First-principles data

1. Li9Mg2CoO3 in P-3m1: vdW-DF2 (remark: doubtful: it includes the strain energy of another functional's geometry) mixing energy relative to Li3MgO and Li3CoO in the Pm-3m structure -14.27 meV per atom